Simulation summary

Task: estimate the harmonic transition-state theory on rev-vdW-DF2 result for SiHCH₃* dissociation into CH₃* and SiH* on Ru(0001) (remark: this method missed its lab check on barriers; the barrier may be far too high, as the path may not begin at the reactant's lowest pose).
Answer: log10 of the site-normalized backward rate constant in s⁻¹ at unit coverages, 300 °C 6.4

Task: estimate the harmonic transition-state theory on RPBE//rev-vdW-DF2 result for the reaction Mo((CH3)3CN)2(N(CH3)2)2* → Mo((CH3)3CN)(N(CH3)2)2* + (CH3)3CN* on Mo(110) precovered with 9.1 O per nm² (periodic surface cell of 1.75 square nanometres).
Answer: log10 of the site-normalized backward rate constant in s⁻¹ at unit coverages, 300 °C -17.4 and common logarithm of the reaction probability per surface collision from the gas phase at 300 °C, layer blocking not included -32.5

Task: estimate the harmonic transition-state theory on rev-vdW-DF2 result for the reaction CN* → C* + N* on Si-terminated CoSi2(111) precovered with 16.1 Si per nm² (periodic surface cell of 1.12 square nanometres) (remark: this method missed its lab check on clean surfaces' barriers; the surface itself rearranges; the saddle has no imaginary mode on a rigid slab; the products may have a lower form, or attract).
Answer: log10 of the site-normalized backward rate constant in s⁻¹ at unit coverages, 300 °C 8.0

Task: estimate the harmonic transition-state theory on optB88-vdW//rev-vdW-DF2 result for SiClI(a) → SiCl(a) + I(a) on the Si-terminated (112) face of the tetragonal polymorph of MoSi₂ (remark: the same calculation in rev-vdW-DF2 missed its lab check on barriers; the surface itself rearranges).
Answer: log10 of the site-normalized backward rate constant in s⁻¹ at unit coverages, 300 °C 9.6

Task: estimate the harmonic transition-state theory on optB88-vdW//rev-vdW-DF2 result for the elementary step AlHCl₂* + * → AlHCl* + Cl* on Rh(111) (remark: the same calculation in rev-vdW-DF2 missed its lab check on barriers; a bond is so stretched that an adsorbate may be little more than its pieces).
Answer: log10 of the site-normalized backward rate constant in s⁻¹ at unit coverages, 300 °C 9.8

Task: estimate the harmonic transition-state theory on RPBE//rev-vdW-DF2 result for the reaction SiCl3OCH(CH3)2* → CH3CH(CH3)O* + SiCl3* on Si-terminated C54-TiSi2(111) (remark: only an estimate, as no saddle converged).
Answer: log10 of the site-normalized backward rate constant in s⁻¹ at unit coverages, 300 °C -4.9 and reactive sticking coefficient at 300 °C (log10) -26.1

Task: estimate the harmonic transition-state theory on rev-vdW-DF2 result for cleavage of chlorine from surface-bound Ta(CH₃)₃Cl₂, with Ta(CH₃)₃Cl and Cl both staying adsorbed, on Al₃Ta(110) terminated by aluminum (remark: this method missed its lab check on barriers).
Answer: log10 of the site-normalized backward rate constant in s⁻¹ at unit coverages, 300 °C -3.5 and reactive sticking coefficient at 300 °C (log10) -2.4

Q: What does harmonic transition-state theory on RPBE//rev-vdW-DF2 give for AlH(CH₃)₂Br* ⟶ AlH(CH₃)₂* + Br* at the Al-terminated (110) facet of γ-phase TiAl (remark: the barrier may be far too high, as the path may not begin at the reactant's lowest pose; an earlier saddle may be higher)?
A: The log10 of the site-normalized backward rate constant in s⁻¹ at unit coverages, 300 °C is 8.3.